1. bare rutile SnO2(110), etch step HBr(g) → Br (on 1 Sn) + H (on 1 O) (HBr splitting its H-Br bond, starting over Sn and O), 1.29 nm² cell: HSE06-D3(BJ)//r2SCAN+rVV10 (remark: not checked against measurements; sensitive to the slab's thickness) energy of reaction (infinitely separated reactants to product) -2.70 eV
2. Ni₃Si [Pm3̄m, #221], single Si self-diffusion hop by the vacancy mechanism, migration path of 3.46 Å, initial-to-final site vector (1, 0, 0) in crystal coordinates: PBEsol + a wind-force scattering model (remark: the same calculation in r2SCAN missed its lab check; may be far off, as the crystal has few carriers; not relaxed in its magnetic state; the calculated sign isn't robust; its sign is often wrong in transition metals) K (= Z*w·ρ, j ∥ jump direction, negative along the electron flow) 54 μΩ·cm
3. H atom loss from gaseous GaH₃(C₂H₄) to form GaH₂(C₂H₄): CCSD(T)//ωB97X-D3(BJ) (remark: not checked against measurements) BDE at 0 K 3.01 eV
4. amorphous In-Zn oxide (In:Zn = 1:2), O atom (bonded to 2 In and 2 Zn; 2.70 Å from the defect) at an O vacancy holding one H (charge +1; as H on metal; the missing O was bonded to 4 In; nearest metals In at 1.9 Å, In at 2.2 Å, In at 2.5 Å, Zn at 2.9 Å and In at 2.9 Å): r2SCAN meta-GGA (remark: not checked against measurements; a learned potential made the glass; without the cell's charged background, about 0.2 eV higher per unit of positive charge; with the core hole its sign may differ) initial-state O 1s core-level shift (CLS) from the mean O binding energy in the defect-free film 0.35 eV, ΔEB(O 1s, initial state) with respect to the same site in the defect-free cell 0.22 eV
5. elementary step SiH₂N(CH₃)₂* + * → SiHN(CH₃)₂* + H* on NiSi₂(111) with Si termination: harmonic transition-state theory on rev-vdW-DF2 (remark: this method missed its lab check on barriers) log10(kf/s⁻¹) at 200 °C 7.1, log10(kf/s⁻¹) at 300 °C 8.1, log10(kf/s⁻¹) at 400 °C 8.9, log₁₀(k_−1/s⁻¹), reverse step, per site with θ = 1 for each reacting adsorbate, T = 300 °C 6.8
6. Co(PF₃)(ads) → Co(ads) + PF₃(ads) on Co(0001): harmonic transition-state theory on r2SCAN+rVV10//rev-vdW-DF2 (remark: the same calculation in rev-vdW-DF2 missed its lab check on barriers; a bond is so stretched that an adsorbate may be little more than its pieces; a ligand is bound by another atom than usual; no saddle, as the path falls straight to the products) log10(kf/s⁻¹) at 200 °C 12.4, log10(kf/s⁻¹) at 300 °C 12.4, log10(kf/s⁻¹) at 400 °C 12.4
7. bare TiN(100), reaction MoOF4 → MoOF3* + F* at a full inhibitor layer of aniline (bound by aniline → C6H6N* + ½ H2; 4.5 per nm²), less one molecule per cell,, 1.78 nm² cell, gas at 10 Pa: transition-state theory on rev-vdW-DF2//r2SCAN+rVV10 (remark: not checked against measurements; from a constrained structure, not a true saddle; with estimated vibrations) log10 of the reverse rate constant in s⁻¹ at 400 °C 4.4, base-10 logarithm of the reactive sticking coefficient, 400 °C 0.0
8. Ta [Im3̄m, #229], tensile loading in the [100] direction, uniaxial stress state: DFT (PBEsol) (remark: not checked against measurements) nominal tensile strain at the stress maximum 16.7 %
9. the aqueous conversion of [Ga(C2H8N2)(H2O)4]³⁺ (octahedral, singlet, ligand bound by 2 amine N) to [Ga(C2H9N2)(OH)(H2O)4]³⁺ (octahedral, singlet, ligand bound by 1 amine N, protonated at amine N), balanced by liquid water; ligand, in any protonation state: ethylenediamine: r2SCAN-D4/SMD//B3LYP-D4 with no outer waters (remark: not checked against measurements) standard Gibbs energy change (ΔG°, 25 °C) 3.0 kJ mol⁻¹
10. the reaction Cu(dmap)2* → Cu(dmap)* + dmap* on Al-terminated θ-CuAl2(001) precovered with 5.5 CH3 per nm², 1.83 nm² cell, dmap: 1-dimethylamino-2-propoxide: harmonic transition-state theory on r2SCAN+rVV10//rev-vdW-DF2 (remark: the same calculation in rev-vdW-DF2 missed its lab check on clean surfaces' barriers; the surface itself rearranges; the layer rearranges into a higher form than its reference, and a lower one may exist; may be too fast, as any rise to the separated fragments isn't counted) log10(kf/s⁻¹) at 200 °C 10.0, log10(kf/s⁻¹) at 300 °C 10.4, log10(kf/s⁻¹) at 400 °C 10.7, log10(reaction probability per collision from the gas) at 300 °C, site blocking by the layer ignored 0.0
11. Y/H co-substituted polar orthorhombic Hf₀.₅Zr₀.₅O₂, Y at 3.12% of the cation sublattice and H at 1.56% of the anion sublattice, stress-free, Zr₁₆Hf₁₅YO₆₃H SQS supercell, one configuration: HSE06 hybrid DFT (remark: not checked against measurements) Hill-averaged bulk modulus 212 GPa, Hill average of the shear modulus, μH 111 GPa
12. amorphous Si₃N₄ with 4.3×10¹⁴ cm⁻² NH₂ and 4.3×10¹⁴ cm⁻² NH, reaction N-H* + HfCp(OMe)3 → N-Hf(C5H5)(OMe)2* + MeOH (HfCp(OMe)3 = (cyclopentadienyl)trimethoxohafnium) at a full inhibitor layer of acetylacetone (enol) (bound by Hacac + NH2* → C5H7O2* + NH3; 3.4 per nm²), less one molecule per cell,, 1.16 nm² periodic slab model: r2SCAN+rVV10 (remark: not checked against measurements; its edge-sharing tetrahedra may be unusually reactive; one patch of a glass that a learned potential made; the slab has a lower form) ETS − E(separated reactants) 0.92 eV, energy barrier with respect to the adsorbed state 1.78 eV, ΔETS, inhibited minus uninhibited surface, each at its best site 1.54 eV, energy of the adsorbed products relative to the separated reactants 0.48 eV, reaction energy from the separated reactants to the separated products 0.80 eV
13. TiCl₃(a) → TiCl₂(a) + Cl(a) step on the C49-TiSi₂(021) slab terminated by Si (bulk cell with a < c < b): harmonic transition-state theory on RPBE//rev-vdW-DF2 (remark: the surface itself rearranges) log10(kf/s⁻¹) at 200 °C 12.0, log10(kf/s⁻¹) at 300 °C 12.2, log10(kf/s⁻¹) at 400 °C 12.3, log₁₀(k_−1/s⁻¹), reverse step, per site with θ = 1 for each reacting adsorbate, T = 300 °C 8.3
14. gas-phase dissociative electron attachment e⁻ + aniline → C6H6N (SMILES [NH]c1ccccc1) + H⁻: B2GP-PLYP-D3(BJ)//ωB97X-D3(BJ) (remark: not checked against measurements; spin-contaminated) reaction threshold energy from thermochemistry at 0 K 3.48 eV
15. diffusion of the Si self-interstitial in bulk CoSi2: RPBE (remark: the same calculation in r2SCAN missed its lab check; the defect's lowest form includes an antisite, and might come apart) energy barrier for migration 2.61 eV
16. gaseous Sn(tBu)(NMe2)2⁺, cation of: (tert-butyl)bis(dimethylamido)tin: ωB97M-V//ωB97X-D3(BJ) spin degeneracy of the electronic ground state 1